First-principles data

With DFT (r2SCAN), we obtain for Y2(CN2)3 (space group C2/m) a highest vibration at Γ, without the longitudinal shift of 2103 cm⁻¹, a strongest Raman line between 120 and 400 cm⁻¹ of 242 cm⁻¹, a scattering efficiency of the strongest Raman line between 120 and 400 cm⁻¹ of 298.0 10⁻⁹ per cm and steradian, a scattering efficiency of all the Raman lines between 120 and 400 cm⁻¹, longitudinal ones aside of 1338.1 10⁻⁹ per cm and steradian and a share of the strongest Raman line between 120 and 400 cm⁻¹ in the spectrum's area of 18 %.
Calculations on CaHgCl4 (space group P2_1/c, monoclinic) with DFT (r2SCAN) yield a density of 3.74 g/cm³, an energy above competing phases of 33 meV/atom and a cohesive energy of 3.02 eV/atom.
With hybrid DFT (HSE06), we obtain for LiRaF3 (space group P4/nmm, tetragonal) (remark: without LO-TO splitting) a highest zone-center phonon frequency of 551 cm⁻¹.
Calculations on D024 TiPt3 (wavelength: 633, thickness: 10) with r²SCAN, from the optical spectrum yield a plasma energy of the free electrons of 1.66 eV.
Calculations on TlBiS2 (space group P63/mmc) with r²SCAN, averaged at 300 K yield a mean hole mass of 0.26 mₑ.
Calculations on chalcopyrite LiAlTe2 with hybrid DFT (HSE06) yield a net magnetic moment of 0.00 μB per atom.
With r²SCAN+rVV10, we obtain for CsBrF2 (space group I4/mcm) a net magnetic moment of 0.00 μB per atom.
With DFT (r2SCAN), we obtain for Sc2BeZn (space group Fm-3m, cubic) a density of 3.94 g/cm³, an energy above competing phases of 63 meV/atom, a cohesive energy of 3.55 eV/atom and a states at Fermi level of 0.71 per eV per atom.
With r²SCAN, of the electrons alone, at long wavelengths, we obtain for CsPbBiS3 (space group P3m1) a refractive index of 2.839 and a birefringence of 0.588.
Calculations on Na3YF6 (space group Fm-3m, cubic) with r²SCAN, of the electrons alone, at long wavelengths yield a birefringence of 0.000 and a refractive index of 1.369.
With DFT (r2SCAN), we obtain for Sn2As12P7 (space group P-3, trigonal) a net magnetic moment of 0.00 μB per atom.
Calculations on Hf4CuSi4 (space group C2/m) with DFT (r2SCAN) yield a share of sunlight that a flat surface absorbs of 47 %, a plasmonic quality −ε1/ε2 at 633 nm of 0.00, a reflectance at 633 nm of 51 %, a contrast of the reflectance between polarisations at 633 nm of 3 points and a ratio of the second-greatest to the greatest of the three principal plasma energies of 0.92.